Simulation summary

crystal & symmetry & system & functional & remark & W$_{sep}$(with Au) − W$_{sep}$(pure) per Au atom for rigid cleavage [eV] & peak cohesive stress in unrelaxed cleavage, approximated by the stress at r2SCAN's peak-stress opening [GPa] & estimated change in peak cohesive stress (σ$_{max}$ − σ$_{max}$,pure)/σ$_{max}$,pure at the r2SCAN peak-traction opening [%] \\
\hline
Cu (copper) & Fm$\bar{3}$m, cubic & decohesion at a (111) layer of gold atoms substituting for copper, 4.52 Au atoms/nm² (1 per 4 primitive surface cells), charge-neutral supercell, cleaved between atomic layers 2.06 Å apart & PBEsol on rescaled r²SCAN geometries & not checked against measurements & -0.50 & 21.6 & -8.9 \\